Calculated properties

r²SCAN ΔSCF on r²SCAN+rVV10 geometries gives an O atom (bonded to C and Ti) of intact adsorbed Ti(OMe)4 on amorphous HfO2 with 6.7 OH per nm² (coverage 0.84 per nm²) (remark: its lab check passed, but had no case like this; one small patch, and a learned potential made the glass; a bond of the surface opens) an O 1s binding energy (referenced to the vacuum level of the adsorbate-free surface, calibrated to one measured line) of 536.38 eV, a XPS chemical shift of O 1s from the substrate component of 2.03 eV, an O 1s XPS shift due to initial-state effects, measured from the substrate's own peak of 1.49 eV and an O 1s final-state shift vs. the substrate line of 0.54 eV.